When a chlorine substitutional on oxygen (Cl(O)) in Ca2GeO4 in Pnma (on the 8d position, fractional coordinates 0.16, 0.54, 0.28) is calculated with HSE06 hybrid DFT, the charge-state transition level (+/−) referenced to the VBM is 4.10 eV and the charge-state transition level (+/−) under the CBM is 1.39 eV.
We ran r2SCAN+rVV10 with HSE06 band edges on an oxygen substitutional on bromine (O(Br)) in RbTi2Br9 in P2/c (Wyckoff position 2f (0.5, 0.46, 0.25), chemical potentials set by the host's decomposition products) and found that its formation energy with the Fermi level at midgap is 1.61 eV.
We ran r2SCAN with HSE06 band edges on an arsenic vacancy defect (Vac(As)) in Ti2Ru3As2 in R3m (3a site (0, 0, 0.25), most favorable growth conditions for the defect) (remark: further charges may be stable) and found that its formation energy with the Fermi level at midgap is 2.81 eV.
When Ba vacancy in BaSe2 in C2/c is calculated with r2SCAN+rVV10 with HSE06 band edges (remark: further charges may be stable), the charge-state transition level (−/2−) referenced to the VBM is 0.96 eV and the charge-state transition level (−/2−) under the CBM is 0.68 eV.